Computed values

| Crystal | Symmetry | System | Theory | Calculated minimum direct energy gap [eV] | experiment |
|---|---|---|---|---|---|
| orthorhombic As4Ga5N | Imm2, orthorhombic | (100) surface plane, t_film = 7.7 Å | HSE06 | 2.047 | - |
| rock-salt SSr | - | (110) surface plane, t_film = 4.2 Å | HISS | 3.934 | bulk SSr (NaCl type, Fm-3m): smallest direct gap = 4.83 eV (single crystal, 2 K, direct gap at X point) |